compound & symmetry & case & functional & mean distance to the nearest neighbour [Å] & distance between the film's outermost nuclei [Å] & shortest distance between two atoms [Å] \\
\hline
BaAs$_{2}$Te$_{2}$Se$_{6}$ & P-1 & (110) facet, 8.6 Å thick film & hybrid DFT (HSE06) & 2.516 & 7.280 & 2.388 \\
Pt$_{5}$Mo & Cmmm & (100) facet, 7.8 Å thick film & DFT (r2SCAN) & 2.641 & 6.034 & 2.589 \\